Computed values

crystal & functional & result \\
\hline
PdH deposited on β-Ga₂O₃(2̄01) & r²SCAN & γ_int 0.29 J/m² \\
orthorhombic CaTiO₃(010)/tetragonal HfO₂(100) & r2SCAN+rVV10 with HSE06 band edges & valence band offset ΔEv (positive if lower in HfO₂) 0.42 eV; conduction band offset ΔEc (positive if lower in HfO₂) -1.96 eV \\